thermal ALD of RhAl on Al/Rh-terminated RhAl(110) from [RhCl(CO)2]2, then AlH(CH3)2, doses: 10 Pa for 2 s then 100 Pa for 10 s, with 5 s purges
functional: a mean-field microkinetic model on rev-vdW-DF2 (worse than guessing on published processes)
remark: this model missed its lab check; growth from the precursor alone may be false; the model has no sink for the precursor's carbon, so any that stays limits growth; unlimited, CVD-like growth from an endless supply of gas, off the film's composition, with solid C favoured; the co-reactant alone keeps depositing its own metal
net Al growth per cycle (400 °C): 1300 atoms/nm²
net Rh growth per cycle (400 °C): 130 atoms/nm²

thermal ALD of NiAl on Al/Ni-terminated NiAl(110) from Ni(Me-amd)2, then Al(N(CH3)2)3, then H2, doses: 10 Pa for 2 s then 100 Pa for 10 s then 100 Pa for 10 s, with 5 s purges, Me-amd: N,N'-dimethylacetamidinate
functional: a mean-field microkinetic model on RPBE//rev-vdW-DF2 (worse than guessing on published processes)
remark: this model missed its lab check; growth from the precursor alone may be false; the precursor already loosens a ligand as it lands; the model has no sink for the precursor's carbon, so any that stays limits growth; unlimited, CVD-like growth from an endless supply of gas, off the film's composition, with solid C favoured
net Al growth per cycle (300 °C): 0.039 atoms/nm²
net Ni growth per cycle (300 °C): 7.2 atoms/nm²

thermal ALD of CuAl2 on Al-terminated θ-CuAl2(001) from [CuCl]3, then AlH3(N(CH3)3), doses: 10 Pa for 2 s then 100 Pa for 10 s, with 5 s purges
functional: a mean-field microkinetic model on r2SCAN+rVV10//rev-vdW-DF2 (worse than guessing on published processes)
remark: this model missed its lab check; growth from the precursor alone may be false; some by-products' volatility is assumed; saturation is unsure, as dense layers rebuild the surface; unlimited, CVD-like growth from an endless supply of gas, off the film's composition, with solid C favoured; the amount may depend on the film's assumed reach; the co-reactant alone keeps depositing its own metal
net Al growth per cycle (300 °C): 1.2e+07 atoms/nm²
net Cu growth per cycle (300 °C): 74 atoms/nm²

thermal ALD of Al3Ta on Al-terminated Al3Ta(110) from TaCl5, then AlCl3, then H2, doses: 10 Pa for 2 s then 100 Pa for 10 s then 100 Pa for 10 s, with 5 s purges
functional: a mean-field microkinetic model on RPBE//rev-vdW-DF2 (worse than guessing on published processes)
remark: this model missed its lab check; saturation is unsure, as dense layers rebuild the surface; etching; that may be false, as this functional puts deposition too far uphill
net Al growth per cycle (400 °C): -0.46 atoms/nm²
net Ta growth per cycle (400 °C): -0.15 atoms/nm²

thermal ALD of Al3Sc on Al/Sc-terminated Al3Sc(111) from ScCp2Cl, then Al(CH3)3, doses: 10 Pa for 2 s then 100 Pa for 10 s, with 5 s purges
functional: a mean-field microkinetic model on RPBE//rev-vdW-DF2 (worse than guessing on published processes)
remark: this model missed its lab check; the model has no sink for the precursor's carbon, so any that stays limits growth; the cycles deposit an excess of the co-reactant's metal, with solid C favoured; the co-reactant alone keeps depositing its own metal
net Al growth per cycle (400 °C): 2.5 atoms/nm²
net Sc growth per cycle (400 °C): 0.00 atoms/nm²

thermal ALD of RuAl on Al-terminated RuAl(100) from [RuCl2(CO)3]2, then Al(CH3CH(CH2)CH3)3, doses: 10 Pa for 2 s then 100 Pa for 10 s, with 5 s purges
functional: a mean-field microkinetic model on rev-vdW-DF2 (worse than guessing on published processes)
remark: this model missed its lab check; growth from the precursor alone may be false; the model has no sink for the precursor's carbon, so any that stays limits growth; no growth of RuAl, with solid C favoured; that may be false, as this functional puts deposition too far uphill; the co-reactant alone keeps depositing its own metal; not yet steady
net Al growth per cycle (100 °C): 0.00 atoms/nm²
net Ru growth per cycle (100 °C): 0.00 atoms/nm²

CoAl-on-CoAl(110) thermal ALD (Al/Co-terminated starting surface, CoCl2 pulse, then Al(CH3)2Cl pulse, then H2 pulse), doses: 10 Pa for 2 s then 100 Pa for 10 s then 100 Pa for 10 s, with 5 s purges
functional: a mean-field microkinetic model on rev-vdW-DF2 (worse than guessing on published processes)
remark: this model missed its lab check; growth from the precursor alone may be false; self-limited growth, off the film's composition
net Al growth per cycle (300 °C): 2.5 atoms/nm²
net Co growth per cycle (300 °C): 9.8 atoms/nm²

thermal ALD of TiAl on Al-terminated γ-TiAl(110) from Ti(N(CH3)2)2Cl2, then AlH(CH3)2, doses: 10 Pa for 2 s then 100 Pa for 10 s, with 5 s purges
functional: a mean-field microkinetic model on RPBE//rev-vdW-DF2 (worse than guessing on published processes)
remark: this model missed its lab check; growth from the precursor alone may be false; the model has no sink for the precursor's carbon, so any that stays limits growth; some by-products' volatility is assumed; saturation is unsure, as dense layers rebuild the surface; no growth of TiAl, with solid TiC favoured; that may be false, as this functional puts deposition too far uphill
net Al growth per cycle (100 °C): 0.00 atoms/nm²
net Ti growth per cycle (100 °C): 0.00 atoms/nm²

thermal ALD of Al3Ti on Al-terminated Al3Ti(110) from Ti(CH3)2Cp2, then AlCl3, then H2, doses: 10 Pa for 2 s then 100 Pa for 10 s then 100 Pa for 10 s, with 5 s purges
functional: a mean-field microkinetic model on rev-vdW-DF2 (worse than guessing on published processes)
remark: this model missed its lab check; the model has no sink for the precursor's carbon, so any that stays limits growth; saturation is unsure, as dense layers rebuild the surface; no growth of Al3Ti, with solid TiC favoured; that may be false, as this functional puts deposition too far uphill
net Al growth per cycle (100 °C): 0.00 atoms/nm²
net Ti growth per cycle (100 °C): 0.00 atoms/nm²

thermal ALD of IrAl on Al/Ir-terminated IrAl(110) from IrCp(CO)2, then AlI3, then H2, doses: 10 Pa for 2 s then 100 Pa for 10 s then 100 Pa for 10 s, with 5 s purges
functional: a mean-field microkinetic model on r2SCAN+rVV10//rev-vdW-DF2 (worse than guessing on published processes)
remark: this model missed its lab check; the model has no sink for the precursor's carbon, so any that stays limits growth; no growth of IrAl, with solid Al2O3 favoured; that may be false, as this functional puts deposition too far uphill
net Al growth per cycle (100 °C): 0.00 atoms/nm²
net Ir growth per cycle (100 °C): 0.00 atoms/nm²